Calculated properties

Calculations on the (11-20) surface of Li6AsSb [P-6m2] (4.5 Å film) with BLYP yield an electron affinity of 1.67 eV.